{"compound": "TiHfSi2C4(11-20) surface", "space_group": "P3m1, no. 156", "system": "4.9 Å film", "method": "MACE-MPA-0+D3(BJ) (machine-learned potential)", "γ_surf [J/m²]": 1.8}
{"compound": "Au3In3Sb2", "space_group": "Pmm2", "method": "DFT-PBE", "mean density of states in a window of roughly ±0.4 eV centred on EF [states/eV per atom]": 0.403}
{"compound": "Zn3SSeTe", "space_group": "P3m1", "system": "neutral Zn vacancy (next to 3 Se and 1 Te), under +0.75% of biaxial strain in the (0001) plane (on the ordered crystal's own axes), 24-atom cell, from the pure elements", "method": "MACE-MPA-0 (machine-learned potential)", "E_form [eV]": 2.1}
{"compound": "In3ScTe4(100) surface", "space_group": "I-42m, no. 121", "system": "4.1 Å film", "method": "MACE-MPA-0 (machine-learned potential)", "γ_surf [J/m²]": 0.1}
{"compound": "SiGe5N8", "space_group": "Pm", "system": "neutral N vacancy (site 1 of 8), 28-atom cell", "method": "PBE+D3(BJ)", "total spin magnetic moment of the cell [Bohr magnetons]": 0.945, "maximum site-projected spin moment [Bohr magnetons]": 0.064}
{"compound": "Al6As5Sb", "space_group": "P3m1, no. 156", "system": "germanium dopant on an arsenic site (Ge_As) (site 2 of 5), 1 in 20", "method": "MACE-MPA-0 (machine-learned potential)", "substitutional energy [eV]": 1.4}
{"compound": "Mo5W3", "space_group": "C2/m, no. 12", "system": "neutral tungsten vacancy (V_W) (next to 5 Mo and 3 W), 32-atom cell, Mo-rich", "method": "MACE-MPA-0 (machine-learned potential)", "E_form [eV]": 3.2}
{"compound": "SnGeBiSb3Te8", "space_group": "Pm", "method": "B3LYP", "remark": "doubtful: it includes the strain energy of another functional's geometry", "mixing enthalpy with respect to Pm Ge2BiSb3Te8 and Pm Sn2BiSb3Te8 [meV atom⁻¹]": 4.018}
{"compound": "WSSe", "system": "neutral sulfur antisite on the tungsten site (S_W) in a sheet, 36-atom cell", "method": "DFT-r2SCAN", "geometric thickness (center to center of the outermost atoms) [Å]": 3.333, "mean outward displacement of first-shell atoms from the defect site [Å]": 0.076, "greatest distance moved by any host atom [Å]": 0.187}
{"compound": "TiMnSb2(11-20) surface", "space_group": "P-3m1, no. 164", "system": "8.0 Å film", "method": "DFT-PBE", "γ_surf [J/m²]": 1.0}
{"compound": "WNbS4", "space_group": "Pm, no. 6", "method": "PBE+D3(BJ)", "formation enthalpy [eV/atom]": -1.1}
{"compound": "NiPtRu2(11-20) surface", "space_group": "P3m1, no. 156", "system": "6.7 Å film", "method": "DFT (LDA)", "mean density of states in a window of roughly ±0.2 eV centred on EF [states/eV per atom]": 1.467}
{"compound": "zinc-blende cadmium selenide(110) surface", "space_group": "F-43m, no. 216", "system": "13.1 Å film", "method": "DFT-PBE", "ionisation energy [eV]": 5.7, "measured": "CdSe (phase not stated): ionisation energy = 6.62 eV (single crystal, (110) face, 1x1 surface)"}
{"compound": "InGa2N3", "space_group": "Cmc21", "system": "(100) surface, 14.9 Å film", "method": "revPBE+D3(BJ)", "CBM depth below vacuum [eV]": 4.7}
{"compound": "LaSbTe", "space_group": "P4/nmm, no. 129", "method": "revTPSS", "remark": "doubtful", "mean density of states in a window of roughly ±0.4 eV centred on EF [states/eV per atom]": 0.206}
{"compound": "BiSeI (bismuth selenoiodide)", "space_group": "Pnma, no. 62", "system": "(010) facet, 6.3 Å film", "method": "HSE06@PBE", "ionisation energy [eV]": 6.1, "measured": "BiSeI (Pnma): ionisation energy = 6.3 eV (approximate; BiOI contamination observed on sample surface)"}